When SnFBr [C2/m] (at 4 GPa) is calculated with r2SCAN+rVV10 (remark: without LO-TO splitting), the highest Γ-point phonon frequency is 277 cm^-1. We ran HSE12 on GeTiO4 [Cc, monoclinic] (-1% isotropic strain within the (100) plane) and found that its lowest q = 0 optical phonon frequency ν_opt (minus sign if imaginary) is 17.18 cm^-1. When 1T-VTe2 is calculated with PBEsol+DMFT, the largest screened d-shell local moment in the paramagnetic phase is 1.090 Bohr magnetons, the largest instantaneous d-shell moment m_inst is 2.159 Bohr magnetons and the quasiparticle mass renormalization is 2.049. We ran DFT (r2SCAN) on Fr2KH3 (francium potassium hydride) [I4/mmm, tetragonal] (remark: without LO-TO splitting) and found that its highest Γ-point phonon frequency is 684 cm^-1. We ran PET-MAD-S 1.6 (machine-learned potential) on infinite-layer CuCaO2 (uniaxially strained by +1.5% along [110]) and found that its lowest q = 0 optical phonon frequency ν_opt (minus sign if imaginary) is 119.1 cm^-1. When Sc4Ti2MgZnN2 [I4/mmm] is calculated with DFT (r2SCAN), the calculated density is 3.998 g cm⁻³, the ⟨dNN⟩ is 2.328 angstrom, the a is 6.251 angstrom, the lattice parameter c is 8.360 angstrom, the average distance from Zn to its 12 nearest neighbors is 3.070 angstrom and the average distance from Mg to its 12 nearest neighbors is 3.070 angstrom. When TiZrSnC [P-6m2] is calculated with DFT-PBEsol, the ρ(300 K) is 18.0 uOhm cm. We ran DFT-PBEsol on MgTiRuIr intermetallic [F-43m, cubic] and found that its V/N is 14.3 A^3/atom. When Cd2K2OSe2 [C2/m, monoclinic] (-1.5% isotropic strain within the (010) plane) is calculated with r2SCAN+rVV10, the V/N is 24.1 A^3/atom. We ran WC on VSe (vanadium selenide) [P63/mmc, hexagonal] (uniaxially strained by -2% along [0001]) (remark: not the ground state) and found that its total magnetic moment per atom is 1.26 Bohr magnetons per atom. When Hf2S (hafnium sulfide) [P63/mmc, hexagonal] is calculated with HSE12 (remark: doubtful), the D(E) averaged from about 0.2 eV below to about 0.2 eV above EF is 0.290 states/eV per atom. When AsNO [Cc, monoclinic] is calculated with hybrid DFT (HSE06), the computed minimum vertical band gap is 4.824 eV.